Computed values

Bi2MnO6Sc(010) surface (space group P21/c) by DFT (r2SCAN) => ionization energy 5.21 eV